Calculated properties

r²SCAN gives monoclinic Cu3 P1 S4 [Pc, no. 7] a density of states within about 0.4 eV of the Fermi energy of 0.464 states/eV per atom.

LDA predicts that trigonal C1 N3 Nb4 [P-3m1, no. 164] has a density of states within about 0.4 eV of the Fermi energy of 0.382 states/eV per atom and a relative energy vs. P-6m2 ordering of -56.43 meV/atom.

GGA-PBEsol predicts that orthorhombic Cu1 In1 O1 [Aem2, no. 39] (under uniaxial strain of -1.5% in the [100] direction, other dimensions fixed) has a density of states within about 0.4 eV of the Fermi energy of 0.185 states/eV per atom and a strain energy of 1.919 meV/atom.

GGA-PBEsol predicts that Fe3CoB4 [C2221] has a density of states within about 0.4 eV of the Fermi energy of 0.720 states/eV per atom, a DOS spin polarization near EF of -56.43 %, a maximum spin magnetic moment on a single atom of 1.430 μ_B and a relative energy vs. Imm2 ordering of 10.40 meV/atom.

PBE+D3(BJ) gives trigonal Mo2 Nb1 S8 Ti1 [P3m1, no. 156] (ε_biax = -1% in the (0001) plane) a density of states within about 0.4 eV of the Fermi energy of 0.292 states/eV per atom, a strain energy of 3.201 meV/atom and a ⟨σ∥⟩ (tension positive) of -2.610 GPa.

PBE+D3 gives monoclinic ordered Si₃.₅Ge₁.₅C₂ [Cm, no. 8] (uniaxial strain ε = +1.5% along [001]) a density of states within about 0.4 eV of the Fermi energy of 0.134 states/eV per atom, a strain energy of 1.547 meV/atom and a stress along the uniaxial loading direction (positive for tension) of 2.500 GPa.

LDA gives orthorhombic B5 N6 Sb1 [Amm2, no. 38] (at the lattice parameters of AlB₅N₆) a density of states within about 0.4 eV of the Fermi energy of 0.281 states/eV per atom.

LDA gives W3MoSe12 [P4/mmm] (remark: doubtful) a density of states within about 0.4 eV of the Fermi energy of 0.705 states/eV per atom.

GGA-PBEsol predicts that cubic Sb4 Sn3 [I-43d, no. 220] (external pressure of 3 GPa) has a density of states within about 0.4 eV of the Fermi energy of 0.583 states/eV per atom and a H − H(P63/m) of 8.160 meV/atom.

GGA-PBE gives orthorhombic Co2 Fe2 Ni7 Pt1 [Pmm2, no. 25] (ε_biax = +3% in the (001) plane) a density of states within about 0.4 eV of the Fermi energy of 1.065 states/eV per atom, a DOS spin polarization near EF of -58.43 %, a maximum spin magnetic moment on a single atom of 2.837 μ_B, a strain energy of 12.35 meV/atom and a ⟨σ∥⟩ (tension positive) of 5.424 GPa.

GGA-PBE predicts that hexagonal Mo1 S8 Ti3 [P-6m2, no. 187] (uniaxial strain ε = +2.4% along [11-20]) (remark: doubtful) has a density of states within about 0.4 eV of the Fermi energy of 0.273 states/eV per atom.

LDA gives pyrite-type IrO₂ a density of states within about 0.4 eV of the Fermi energy of 0.621 states/eV per atom.

GGA-PBEsol predicts that Mn5Si3-type Zr₅Si₃ [P6₃/mcm, no. 193] has a density of states within about 0.4 eV of the Fermi energy of 0.548 states/eV per atom.

GGA-PBE predicts that PdPt2Co3O6 [C2/m] (-2.4% biaxial strain in the (001) plane) has a density of states within about 0.4 eV of the Fermi energy of 0.275 states/eV per atom.

r²SCAN gives Re2SSe3 [P-3m1] a density of states within about 0.4 eV of the Fermi energy of 0.676 states/eV per atom.

rev-vdW-DF2 gives monoclinic ordered Ta₀.₅Nb₀.₅MoS₄ [Pm, no. 6] (uniaxial strain ε = -3.6% along [010]) a density of states within about 0.4 eV of the Fermi energy of 0.506 states/eV per atom.

WC predicts that RuPd2NiSi8 [Cm] has a density of states within about 0.4 eV of the Fermi energy of 0.266 states/eV per atom.

RPBE gives bilayer Ruddlesden-Popper Sr₃Mo₂O₇ (ε_biax = -2% in the (001) plane) a density of states within about 0.4 eV of the Fermi energy of 0.388 states/eV per atom and a ⟨σ∥⟩ (tension positive) of -5.880 GPa.

r2SCAN+SOC predicts that trigonal N6 Nb2 Ta3 V1 [P3, no. 143] (ε_biax = +2.4% in the (0001) plane) has a density of states within about 0.4 eV of the Fermi energy of 0.144 states/eV per atom.

GGA-PBEsol gives trigonal Rh1 Ru5 [P-3m1, no. 164] (ε_biax = -1.2% in the (0001) plane) a density of states within about 0.4 eV of the Fermi energy of 0.917 states/eV per atom.

PW91 predicts that Ta3SnS6 [P63/mcm] has a density of states within about 0.4 eV of the Fermi energy of 0.268 states/eV per atom.

LDA predicts that δ3-MoN has a density of states within about 0.4 eV of the Fermi energy of 0.398 states/eV per atom.

GGA-PBEsol predicts that KRuO4 [I41/a] (+4.5% biaxial strain in the (110) plane) (remark: doubtful: the average over energy may be far from the value at the Fermi level itself, and can even change the other way) has a density of states within about 0.4 eV of the Fermi energy of 0.542 states/eV per atom and a DOS spin polarization near EF of 56.16 %.

GFN1-xTB (tight binding) predicts that orthorhombic Mo2 Se8 Ta1 W1 [Pmm2, no. 25] (ε_biax = +1% in the (010) plane) has a density of states within about 0.4 eV of the Fermi energy of 0.302 states/eV per atom, a strain energy of 2.049 meV/atom and a ⟨σ∥⟩ (tension positive) of 1.674 GPa.

GGA-PBEsol predicts that orthorhombic Co2 P1 [Pnma, no. 62] (ε_biax = +1.2% in the (100) plane) (remark: doubtful) has a density of states within about 0.4 eV of the Fermi energy of 0.897 states/eV per atom.

GGA-PBE predicts that ZrNb2TaSi8 [C222] (+2.4% biaxial strain in the (001) plane) has a density of states within about 0.4 eV of the Fermi energy of 0.331 states/eV per atom, a strain energy of 21.81 meV/atom and a ⟨σ∥⟩ (tension positive) of 9.230 GPa.

LDA predicts that hexagonal Al1 C3 Nb4 [P6₃/mmc, no. 194] (external pressure of 8 GPa) has a density of states within about 0.4 eV of the Fermi energy of 0.284 states/eV per atom.

GGA-PBEsol gives monoclinic ordered Co₃As₀.₅P₀.₅ [C2, no. 5] (ε_biax = -0.5% in the (010) plane) a density of states within about 0.4 eV of the Fermi energy of 1.112 states/eV per atom, a DOS spin polarization near EF of -49.26 %, a maximum spin magnetic moment on a single atom of 1.337 μ_B, a strain energy of 0.480 meV/atom and a ⟨σ∥⟩ (tension positive) of -1.521 GPa.

GGA-PBE gives monoclinic Al13 Os4 [C2/m, no. 12] (uniaxial strain ε = -1.5% along [100]) a density of states within about 0.4 eV of the Fermi energy of 0.259 states/eV per atom, a strain energy of 2.464 meV/atom and a stress along the uniaxial loading direction (positive for tension) of -3.430 GPa.

GGA-PBEsol predicts that orthorhombic Cr1 Te2 Zn1 [Pmmm, no. 47] (remark: not the ground state) has a density of states within about 0.4 eV of the Fermi energy of 0.554 states/eV per atom and a maximum spin magnetic moment on a single atom of 3.405 μ_B.

LDA predicts that trigonal ordered Hf₀.₅Ti₀.₅O [P321, no. 150] has a density of states within about 0.4 eV of the Fermi energy of 0.148 states/eV per atom.

PBE+rVV10L predicts that trigonal B5 In3 N8 [P3m1, no. 156] has a density of states within about 0.4 eV of the Fermi energy of 0.254 states/eV per atom.